DyAgSe₂ (space group R-3m)
functional: MACE-MPA-0 (machine-learned potential)
remark: without LO-TO splitting
highest phonon wavenumber at q = 0 (without LO–TO splitting): 152 cm^-1

BaInAlF₆ (space group P312)
functional: PET-MAD-S 1.6 (machine-learned potential)
remark: without LO-TO splitting
highest phonon wavenumber at q = 0 (without LO–TO splitting): 545 cm^-1

CoRu₃Ni₃ (space group Imm2)
functional: PET-OMat-S (machine-learned potential)
remark: without LO-TO splitting
highest phonon wavenumber at q = 0 (without LO–TO splitting): 249 cm^-1

Nb₅CrMn₄ (space group P4/mmm)
functional: PET-OMat-S (machine-learned potential)
remark: without LO-TO splitting
highest phonon wavenumber at q = 0 (without LO–TO splitting): 295 cm^-1